PET-MAD-S 1.6 (machine-learned potential) predicts that ZnGa2S4 (P1) has a total-energy difference E − E(ordered I-4) of 20.65 meV per atom.